DFT results

| crystal | symmetry | case | theory | result |
|---|---|---|---|---|
| BaAgNiF6 | C2 | (010) surface, ending in Ag over 2 F and, on the other side, ending in BaF2 over NiF2 | r²SCAN+U | mean surface energy 0.58 J/m²; mean tensile surface stress averaged over directions 0.2 N/m |
| Al45V7 | C2/m, No. 12 | (20-1) slab, top layer Al, then 4 Al and, on the other side, top layer 4 Al, then Al | r2SCAN meta-GGA | mean surface energy 1.33 J/m²; mean tensile surface stress averaged over directions 2.4 N/m |
| Cr2Ga6Zr3 | Pmmn, No. 59 | (011) slab, top layer Ga, then ZrGa and, on the other side, top layer 2 Cr, then Ga | r2SCAN meta-GGA | mean surface energy 1.58 J/m²; mean tensile surface stress averaged over directions 1.9 N/m |
| hexagonal Mn3Sn | P63/mmc | (0001) surface, ending in Mn3Sn over Mn3Sn | r2SCAN meta-GGA | mean surface energy 1.03 J/m²; mean tensile surface stress averaged over directions 1.6 N/m |
| Ge2La6RhS14 | P1, No. 1 | (001) slab, top layer S, then S and La | r2SCAN meta-GGA | mean surface energy 0.58 J/m²; mean tensile surface stress averaged over directions 1.2 N/m |
| B2Cu2S3Se | C2, No. 5 | (20-1) slab, top layer S, then B and, on the other side, top layer Cu, then S | r2SCAN meta-GGA | mean surface energy 0.53 J/m²; empty surface states below conduction bottom 0.12 eV; mean tensile surface stress averaged over directions -0.6 N/m |
| Sc6YZr | P-6m2, No. 187 | (10-11) slab, top layer 2 Sc, then 2 Sc and ScZr and, on the other side, top layer YSc, then ScZr | r2SCAN meta-GGA | mean surface energy 1.34 J/m²; mean tensile surface stress averaged over directions 1.2 N/m |
| hexagonal BaVS3 | P63/mmc | (10-11) surface, ending in half a plane of S over V and, on the other side, ending in half a plane of S over BaS | r2SCAN meta-GGA | mean surface energy 0.25 J/m²; mean tensile surface stress averaged over directions 0.3 N/m |
| Tb5Tl3 | I4/mcm, No. 140 | (110) slab, top layer half a plane of Tb, then Tl and, on the other side, top layer half a plane of Tb, then Tb2Tl2 | r2SCAN meta-GGA | mean surface energy 1.25 J/m²; mean tensile surface stress averaged over directions 0.7 N/m |
| NiP3Si3 | P21, No. 4 | (100) slab, top layer half a plane of Si, then 2 P and, on the other side, top layer half a plane of Si, then SiP | r2SCAN meta-GGA | mean surface energy 0.88 J/m²; mean tensile surface stress averaged over directions 3.2 N/m |
| Na2OSb2Ti2 | I4/mmm, No. 139 | (101) slab, top layer half a plane of Na, then TiO and, on the other side, top layer half a plane of Na, then Sb | r2SCAN meta-GGA | mean surface energy 0.79 J/m²; mean tensile surface stress averaged over directions 0.5 N/m |
| Sr11In3Al4 | Fm-3m | (100) surface, ending in 4 Sr over 4 Sr and 4 Al and, on the other side, ending in Sr6In4 over 4 Sr | r2SCAN meta-GGA | mean surface energy 0.53 J/m²; mean tensile surface stress averaged over directions 0.5 N/m |